[r2SCAN ΔSCF on r2SCAN+rVV10 geometries] hydroxyl-covered wurtzite-type ZnO(0001) bearing 5.6 bridge-bonded OH groups per square nanometer, surface O atom (bonded to H and 2 Zn; donating an H bond to O; 0.1 Å above the adsorbate-free surface's top heavy atom) beside intact adsorbed H2O, coverage 0.92 per nm² (remark: the slab has an unscreened polarization field; a bond of the surface opens): final-state (screening) part of the O 1s shift (relative to the substrate's own line) = 0.91 eV
[PBEsol ΔSCF on HSE06 geometries] model 2 of an amorphous SiO2 film on amorphous InGaZnO4, O atom (bonded to 2 Si at 1.62 to 1.64 Å and 1 In at 2.48 Å; 5.0 Å from the defect's centre; 0.5 Å into the amorphous SiO2 from the interface) at an O vacancy (charge 0; 2.9 Å into the amorphous SiO2 from the interface) in a stack (remark: atoms' shifts narrowly missed their lab check; one small model of the interface; includes a wider rearrangement of the stack; atoms move off their sites; the carrier is trapped on other atoms nearby; includes this model's interface dipole): final-state (screening) part of the O 1s shift (relative to the mean line inside the amorphous InGaZnO4 without the defect) = 1.40 eV